Calculated properties

We ran r2SCAN+rVV10 on PdSnS4 [C2/m, monoclinic] and found that its 4d orbital population per Pd atom (occupied states) is 8.5, its band center ε_4d − E_VBM of occupied Pd states is -4.14 eV, its 5s orbital population per Sn atom (occupied states) is 1.2, its band center ε_5s − E_VBM of occupied Sn states is -8.02 eV, its 5p orbital population per Sn atom (occupied states) is 2.0 and its 3p orbital population per S atom (occupied states) is 4.4.
We ran r²SCAN on MgIn8Sn2 [C2/m, monoclinic] and found that its 5p orbital population per Sn atom (occupied states) is 2.6 and its band center ε_5p − EF of occupied Sn states is -2.96 eV.
We ran r²SCAN on Ag2PbGeS4 [Ama2, orthorhombic] and found that its 4d orbital population per Ag atom (occupied states) is 9.8, its band center ε_4d − E_VBM of occupied Ag states is -3.50 eV, its 6s orbital population per Pb atom (occupied states) is 2.0, its band center ε_6s − E_VBM of occupied Pb states is -7.55 eV, its 6p orbital population per Pb atom (occupied states) is 1.5 and its 4s orbital population per Ge atom (occupied states) is 1.2.
When Cs8HfMo6O24 [C2/m] is calculated with r²SCAN, the 5p orbital population per Cs atom (occupied states) is 5.9, the band center ε_5p − E_VBM of occupied Cs states is -5.81 eV, the 5d orbital population per Hf atom (occupied states) is 1.6, the band center ε_5d − E_VBM of occupied Hf states is -3.06 eV, the 4d orbital population per Mo atom (occupied states) is 3.5 and the band center ε_4d − E_VBM of occupied Mo states is -3.16 eV.
We ran r²SCAN on V6RuSi [Pm-3, cubic] and found that its 3d orbital population per V atom (occupied states) is 4.0, its band center ε_3d − EF of occupied V states is -1.81 eV, its 4d orbital population per Ru atom (occupied states) is 7.3, its band center ε_4d − EF of occupied Ru states is -3.20 eV, its 3p orbital population per Si atom (occupied states) is 3.1 and its band center ε_3p − EF of occupied Si states is -3.92 eV.
We ran r²SCAN on LaSc2Co9 [R-3m] and found that its 3d orbital population per Co atom (occupied states) is 7.8 and its band center ε_3d − EF of occupied Co states is -2.57 eV.
We ran r²SCAN on SrMgAuGa2 [Imm2, orthorhombic] and found that its 5d orbital population per Au atom (occupied states) is 9.7, its band center ε_5d − EF of occupied Au states is -4.97 eV, its 4s orbital population per Ga atom (occupied states) is 1.4, its band center ε_4s − EF of occupied Ga states is -6.25 eV, its 4p orbital population per Ga atom (occupied states) is 2.8 and its band center ε_4p − EF of occupied Ga states is -2.49 eV.
We ran r²SCAN on La3Ge2Cl [Immm] and found that its 4p orbital population per Ge atom (occupied states) is 3.1, its band center ε_4p − EF of occupied Ge states is -1.09 eV, its 3p orbital population per Cl atom (occupied states) is 5.3 and its band center ε_3p − EF of occupied Cl states is -6.18 eV.
We ran r²SCAN on La6RuRhIr2 [R3, rhombohedral] and found that its 4d orbital population per Rh atom (occupied states) is 8.4, its band center ε_4d − EF of occupied Rh states is -2.37 eV, its 5d orbital population per Ir atom (occupied states) is 8.0 and its band center ε_5d − EF of occupied Ir states is -2.60 eV.
When C10H23N2O2PS2 [P-1, triclinic] is calculated with r2SCAN+rVV10, the 2p orbital population per C atom (occupied states) is 2.9, the band center ε_2p − E_VBM of occupied C states is -4.89 eV, the 1s orbital population per H atom (occupied states) is 0.6, the band center ε_1s − E_VBM of occupied H states is -5.00 eV, the 3p orbital population per P atom (occupied states) is 1.5 and the band center ε_3p − E_VBM of occupied P states is -6.50 eV.
When Fr2Rb2OAt2 [I4/mmm] is calculated with r2SCAN+rVV10, the 4p orbital population per Rb atom (occupied states) is 6.0, the band center ε_4p − E_VBM of occupied Rb states is -11.47 eV, the 2p orbital population per O atom (occupied states) is 5.4, the band center ε_2p − E_VBM of occupied O states is -0.32 eV, the 6p orbital population per At atom (occupied states) is 5.7 and the band center ε_6p − E_VBM of occupied At states is -2.98 eV.
We ran r²SCAN on Sc6PtSe2 [P-62m, hexagonal] and found that its 3d orbital population per Sc atom (occupied states) is 1.9, its band center ε_3d − EF of occupied Sc states is -1.69 eV, its 5d orbital population per Pt atom (occupied states) is 8.9, its band center ε_5d − EF of occupied Pt states is -4.20 eV, its 4p orbital population per Se atom (occupied states) is 4.7 and its band center ε_4p − EF of occupied Se states is -5.10 eV.
When Nb4SiC2S [P-6m2, hexagonal] is calculated with r²SCAN, the 4d orbital population per Nb atom (occupied states) is 4.1, the band center ε_4d − EF of occupied Nb states is -3.82 eV, the 3p orbital population per Si atom (occupied states) is 2.8, the band center ε_3p − EF of occupied Si states is -3.14 eV, the 2p orbital population per C atom (occupied states) is 3.2 and the band center ε_2p − EF of occupied C states is -4.82 eV.
When Ba2Au4In3Sb [P-4m2, tetragonal] is calculated with r²SCAN, the 5p orbital population per Ba atom (occupied states) is 6.0, the band center ε_5p − EF of occupied Ba states is -13.96 eV, the 5d orbital population per Au atom (occupied states) is 9.7, the band center ε_5d − EF of occupied Au states is -4.78 eV, the 5s orbital population per In atom (occupied states) is 1.5 and the band center ε_5s − EF of occupied In states is -5.45 eV.
We ran r²SCAN on Y3Mg3CuAgAu [P-6, hexagonal] and found that its 5d orbital population per Au atom (occupied states) is 9.6 and its band center ε_5d − EF of occupied Au states is -5.21 eV.
We ran r2SCAN+rVV10 on C8H12N6O6 [P21/c, monoclinic] and found that its 2p orbital population per C atom (occupied states) is 2.0, its band center ε_2p − E_VBM of occupied C states is -6.59 eV, its 1s orbital population per H atom (occupied states) is 0.5, its band center ε_1s − E_VBM of occupied H states is -8.36 eV, its 2p orbital population per O atom (occupied states) is 4.6 and its band center ε_2p − E_VBM of occupied O states is -4.10 eV.
When Nb5GaGe2 [I4/mcm, tetragonal] is calculated with r²SCAN, the 4s orbital population per Ge atom (occupied states) is 1.2, the band center ε_4s − EF of occupied Ge states is -9.36 eV, the 4p orbital population per Ge atom (occupied states) is 2.9 and the band center ε_4p − EF of occupied Ge states is -3.38 eV.
We ran r²SCAN on Ni4Zn5Ga [C2/m] and found that its 4p orbital population per Ga atom (occupied states) is 2.9 and its band center ε_4p − EF of occupied Ga states is -3.99 eV.
When C12H14Cl4N4O2Pt [P-1, triclinic] is calculated with r2SCAN+rVV10, the 5d orbital population per Pt atom (occupied states) is 8.6, the band center ε_5d − E_VBM of occupied Pt states is -1.52 eV, the 2p orbital population per C atom (occupied states) is 2.4, the band center ε_2p − E_VBM of occupied C states is -5.82 eV, the 2p orbital population per O atom (occupied states) is 4.7 and the band center ε_2p − E_VBM of occupied O states is -3.50 eV.
When LaPtGe3 [P2/m, monoclinic] is calculated with r²SCAN, the 4s orbital population per Ge atom (occupied states) is 1.4, the band center ε_4s − EF of occupied Ge states is -8.82 eV, the 4p orbital population per Ge atom (occupied states) is 2.7 and the band center ε_4p − EF of occupied Ge states is -3.41 eV.
We ran r²SCAN on Mg2ScTi3S8 [R-3m, rhombohedral] and found that its 3d orbital population per Sc atom (occupied states) is 1.6, its 3d orbital population per Ti atom (occupied states) is 2.6, its band center ε_3d − EF of occupied Ti states is -2.84 eV, its 3p orbital population per S atom (occupied states) is 5.0 and its band center ε_3p − EF of occupied S states is -3.85 eV.
When Pd2RhO6 [P42/mnm, tetragonal] is calculated with r²SCAN, the 4d orbital population per Pd atom (occupied states) is 7.8, the band center ε_4d − EF of occupied Pd states is -4.43 eV, the 4d orbital population per Rh atom (occupied states) is 6.8, the band center ε_4d − EF of occupied Rh states is -3.91 eV, the 2p orbital population per O atom (occupied states) is 4.8 and the band center ε_2p − EF of occupied O states is -4.15 eV.
We ran r²SCAN on Sr2Fe2P2N [C2/m, monoclinic] and found that its 3d orbital population per Fe atom (occupied states) is 6.6, its band center ε_3d − E_VBM of occupied Fe states is -3.08 eV, its 3p orbital population per P atom (occupied states) is 4.4, its band center ε_3p − E_VBM of occupied P states is -2.99 eV, its 2p orbital population per N atom (occupied states) is 4.5 and its band center ε_2p − E_VBM of occupied N states is -3.56 eV.
When IrPt3Sb8 [R-3, rhombohedral] is calculated with r²SCAN, the 5p orbital population per Sb atom (occupied states) is 3.2 and the band center ε_5p − EF of occupied Sb states is -3.14 eV.